| Formula | Space group | System | Method | Remark | Result |
|---|---|---|---|---|---|
| HfCaLi2F8 | I-4 | neutral hafnium self-interstitial, 24-atom cell, from the pure elements | DFT-PBEsol | - | formation energy 5.62 eV |
| VCsS3 | P-1 | cesium-site barium, 16.7% Ba | DFT-PBEsol | - | average DOS within approximately ±0.4 eV of the Fermi level 0.326 states/eV per atom; spin polarization around the Fermi energy -3.34 %; total spin moment per cell 2.905 μB; highest spin magnetic moment among all atomic sites 0.773 μB |
| BiPbO2F | P21/m | - | rVV10 | - | CBM effective mass 0.54 mₑ |
| MgCu3Zn9 | P-1 | neutral Zn vacancy (12-fold site), 26-atom cell | HSEsol | - | average DOS within approximately ±0.4 eV of the Fermi level 0.191 states/eV per atom |
| Sr3SiO | Pnma | silicon-site germanium, 1 in 8 | DFT-r2SCAN | - | ΔE_sub -0.55 eV |
| Pt2ZrSi2 | P4/nmm | neutral antisite zirconium on the platinum sublattice (5-fold site), 40-atom cell, from the pure elements | DFT-PBEsol | - | formation energy 3.23 eV |
| ordered MoSe0.5Te1.5 | Cm | - | r²SCAN+rVV10 | - | CBM effective mass 0.58 mₑ |
| TaPd2Au | Fmmm | - | DFT-HSE06 | - | volume per atom 15.7 Å3/atom |
| Al2PdPt8 | C2/m | (001) facet, 5.9 Å film | vdW-DF3-opt2 | doubtful: it includes the strain energy of another functional's geometry | γ_surf 2.05 J/m2 |
| Heusler AlTiZr2 | - | (110) facet, 9.5 Å film | DFT-HSE06 | doubtful: it includes the strain energy of another functional's geometry | γ_surf 1.83 J/m2 |
| GaIn5NAs5 | P1 | - | DFT-r2SCAN | - | lattice parameter along the a axis 4.124 angstrom; cell length b 7.172 angstrom; c-axis length 10.97 angstrom |
| Nb2YO6 | C2/m | - | DFT-r2SCAN | - | ΔHf -3.13 eV atom⁻¹ |
| Zr4NbZn3 | P4/mmm | Na substituting for Zr (next to 4 Nb, 4 Zn and 6 Zr), 25% Na | PBEsol+DMFT | - | largest lasting magnetic moment of any d shell in the paramagnetic regime 0.176 μB; largest instantaneous d-shell magnetic moment 1.816 μB |
| Cu4Pt3 | R3 | platinum-site zinc, 8.33% Zn | DFT-r2SCAN | - | lattice parameter along the a axis 7.003 angstrom; c-axis length 6.533 angstrom; mean dopant-site bond length (CN = 12) 2.643 angstrom; relative change in volume per atom -0.743 % |
| In2PtIrMg4 | P-6m2 | - | PET-OMAD-S (machine-learned potential) | - | arithmetic mean of the Voigt and Reuss shear moduli 30.93 GPa; Young's modulus (Voigt–Reuss–Hill average) 83.11 GPa; C11 153.9 GPa; C12 107.2 GPa; C13 37.78 GPa; C33 140.8 GPa |
| MgSiO3 ilmenite | - | silicon-site iron, 25% Fe | DFT-PBEsol | - | total spin moment per cell 2 μB; highest spin magnetic moment among all atomic sites 1.621 μB |
| Mn4RhCo3 | I4/mmm | - | DFT (LDA) | - | average DOS within approximately ±0.4 eV of the Fermi level 0.940 states/eV per atom; spin polarization around the Fermi energy 55.69 %; highest spin magnetic moment among all atomic sites 2.746 μB |
| In5Al | Fmmm | neutral Al-on-In antisite (10-fold site), 24-atom cell | BEEF-vdW | - | average DOS within approximately ±0.4 eV of the Fermi level 0.461 states/eV per atom |
| VTiHfSe6 | Cm | - | HSE06+D3(BJ) | - | calculated band-gap energy 0.00 eV |
| Li2BiSbTe4 | P2/m | neutral Sb-on-Bi antisite, 32-atom cell, from the pure elements | DFT-r2SCAN | - | formation energy 0.41 eV |
| Hf2Fe2IrRhAlIn | I212121 | - | DFT-r2SCAN | - | volume per atom 15.1 Å3/atom |
| Cd3Se2Te | I-4m2 | neutral antisite tellurium on the selenium sublattice, 30-atom cell, from the pure elements | DFT-r2SCAN | - | formation energy 0.42 eV |
| AuPd | C2/m | neutral palladium vacancy, 36-atom cell | HSEsol | - | average DOS within approximately ±0.4 eV of the Fermi level 0.469 states/eV per atom |
| AuKS3 | C2/c | - | AM05 | - | CBM effective mass 0.81 mₑ |